Calculated properties

adsorption of Ru(acac)3 on bare W(110), coverage 0.67 per nm², reacted: split into RuC10H14O4 (on W) and C5H7O2 (on W), 2 Ru-O bonds opened by vdW-DF2 (remark: the same calculation in r2SCAN+rVV10 missed its lab check; other products may be lower) → reactive adsorption energy E$_{ads}$ vs. gas-phase adsorbate (more negative = stronger binding) -3.60 eV
atomic O adsorbed on chlorinated α-Al2O3(0001), with 5.1 terminal Cl and 5.1 bridging OH per nm², coverage 0.73 per nm², reacted: OCl (with Cl from the surface, on Al) by RPBE-D3//r²SCAN+rVV10 (remark: not checked against measurements; other products may be lower) → reactive adsorption energy E$_{ads}$ vs. gas-phase adsorbate (more negative = stronger binding) -2.45 eV